{"compound": "LiMn2S4", "space_group": "Fd-3m", "system": "-2.25% uniaxial strain along [110]", "method": "AM05", "remark": "doubtful", "density of electronic states g(E) within roughly 0.4 eV on either side of the Fermi level [states/eV per atom]": 0.464, "spin polarisation of the electronic states near the Fermi level [%]": -82.87}